Computed values

Formula & Space group & System & Functional & Remark & Result \\
\hline
LaMn$_2$SiN & Cmcm & iron incorporated on the manganese sublattice (Fe$_{Mn}$), 1 in 12 & HSE03 & not the ground state & total spin magnetic moment of the cell 37.65 μ_B; highest spin moment of any atom 3.110 μ_B \\
Mg3N2 & Ia-3 & Mn substituting for Mg, 1 in 24 & MS-PBEl & - & total spin magnetic moment of the cell 5 μ_B; highest spin moment of any atom 4.192 μ_B \\
NaMnBi & P4/nmm & germanium incorporated on the bismuth sublattice (Ge$_{Bi}$), 1 in 8 & PBEsol+SOC & doubtful & total spin magnetic moment of the cell 0.065 μ_B; highest spin moment of any atom 3.666 μ_B; maximum on-site orbital magnetic moment (absolute value) 0.104 μ_B \\
1T-PtS$_2$ & - & iron incorporated on the platinum sublattice (Fe$_{Pt}$), 1 in 9 & rVV10 & doubtful: the moment doesn't fit the electron count, so bands are partly filled on this k-mesh & total spin magnetic moment of the cell 1.471 μ_B; highest spin moment of any atom 1.335 μ_B \\
HfGeO4 & P4/nbm & neutral Ge vacancy, 48-atom cell & r2SCAN+D3(BJ) & - & total spin magnetic moment of the cell 0.000 μ_B; highest spin moment of any atom 0.000 μ_B \\
MgAl$_2$O$_4$ & Cmcm & titanium incorporated on the magnesium sublattice (Ti$_{Mg}$), 1 in 6 & r2SCAN+rVV10 & - & total spin magnetic moment of the cell 2 μ_B; highest spin moment of any atom 1.447 μ_B \\
Sc4Al3N7 & Cm & neutral Al vacancy (site 1 of 3), 42-atom cell & r2SCAN & doubtful: the moment doesn't fit the electron count, so bands are partly filled on this k-mesh & total spin magnetic moment of the cell 2.036 μ_B; highest spin moment of any atom 0.312 μ_B \\
Ga$_8$P$_5$As$_3$ & R3m & neutral gallium-on-phosphorus antisite defect (Ga$_{P}$) (site 2 of 5), 48-atom cell & r2SCAN+D4 & doubtful: the moment doesn't fit the electron count, so bands are partly filled on this k-mesh & total spin magnetic moment of the cell 0.994 μ_B; highest spin moment of any atom 0.139 μ_B \\
InGaZnO4 & R3m & Re substituting for Zn, 1 in 4 & r2SCAN & doubtful & total spin magnetic moment of the cell 0.110 μ_B; highest spin moment of any atom 0.025 μ_B \\
trigonal GeSb$_4$Te$_7$ & - & molybdenum incorporated on the antimony sublattice (Mo$_{Sb}$) (site 2 of 2), 1 in 12 & r2SCAN & - & total spin magnetic moment of the cell 3 μ_B; highest spin moment of any atom 2.330 μ_B \\
Ga$_3$AlB$_4$N$_8$ & Cm & neutral vacancy on the gallium sublattice (V$_{Ga}$) (site 1 of 2), 32-atom cell & r2SCAN+rVV10 & - & total spin magnetic moment of the cell 3 μ_B; highest spin moment of any atom 0.538 μ_B \\
CuSeO4 & P-1 & F substituting for O (site 2 of 4), 1 in 24 & LDA & doubtful & total spin magnetic moment of the cell 1 μ_B; highest spin moment of any atom 0.544 μ_B \\